{"compound": "Z-phase CrNbN", "system": "copper substitutional on chromium, -1.2% equibiaxial strain parallel to (001), Cu doping level 25%", "method": "DFT-PBE", "electronic DOS in a window of about ±0.4 eV centered on the Fermi energy [states/eV per atom]": 0.474}